DFT results

Compound; Symmetry; Case; Method; Remark; Result
Zn4SiGe3N8; P1; -; r2SCAN; -; longest center-to-vertex distance in the Si coordination polyhedron 1.780 Å
Ni3Ru4; I4/mmm; -; vdW-DF-C09; -; average DOS within approximately ±0.2 eV of the Fermi level 1.282 states/eV per atom
CdZn5S6; P3m1; biaxially strained by +3% in the (0001) plane, cell otherwise fixed; PBEsol+D3; -; theoretical E_gap 1.48 eV
ScInO3; I4/mcm; -; PBE; -; cell volume per atom 13.1 Å³ per atom
MgZnO2; C2/m; -; SevenNet-l3i5 (machine-learned potential); -; cell volume per atom 9.9 Å³ per atom
B2 ScRu; Pm-3m; -3.6% uniaxial strain along [001]; PBEsol; without LO-TO splitting; highest phonon wavenumber at q = 0 (without LO–TO splitting) 232 cm⁻¹
PbSi3C2Ge2; Cmm2; -3% uniaxial strain parallel to [001]; revPBE; -; average DOS within approximately ±0.2 eV of the Fermi level 0.267 states/eV per atom
MgAuBi; P4/nmm; -; PET-OMat-S (machine-learned potential); -; cell volume per atom 24.7 Å³ per atom